DFT results

compound	space group	case	functional	remark	harmonic mean of the directional hole effective masses [m0]
willemite-II Si3N4	I-43d	+0.75% uniaxial strain along [111]	GFN1-xTB (tight binding)	doubtful	2.394